Calculated properties

WC run on Cu2H2OS (Pm), ε_[010] = -1.6%, uniaxial finished: calculated electronic band gap = 0.00 eV
GW (G0W0 from PBE) run on ordered AlAs0.5P0.5 (P3m1), (10-10)-plane biaxial strain: +3% finished: calculated electronic band gap = 1.92 eV
HSE06@PBE run on Al4TeSeS2 (P3m1) finished: calculated electronic band gap = 0.91 eV
PBE+D3(BJ) run on WMoSe2Te2 (P-6m2), +1.2% biaxial strain in the (0001) plane finished: calculated electronic band gap = 0.66 eV